compound & space group & system & theory & result \\
\hline
wurtzite AlN & - & complex formed by Mg on the Al site and H in an interstitial position, charge +1, spin 1/2, about Cs symmetry & r²SCAN on HSE06 geometries & N↑ − N↓ summed over all Al atoms -0.01 electrons; N↑ − N↓ summed over all H atoms 0.00 electrons; N↑ − N↓ summed over all Mg atoms 0.02 electrons; N↑ − N↓ summed over all N atoms 0.99 electrons \\
theta-Al$_2$O$_3$ & No. 12 & complex formed by Ga on the Al site and Mg on the Al site, charge +1, spin 1, on the Al site with 4 O at a mean 1.77 Å and the Al site with 6 O at a mean 1.93 Å, about C1 symmetry & DD-PBE0 on HSE06 geometries & N↑ − N↓ summed over all Al atoms -0.03 electrons; N↑ − N↓ summed over all Ga atoms 0.00 electrons; N↑ − N↓ summed over all Mg atoms -0.01 electrons; N↑ − N↓ summed over all O atoms 2.03 electrons \\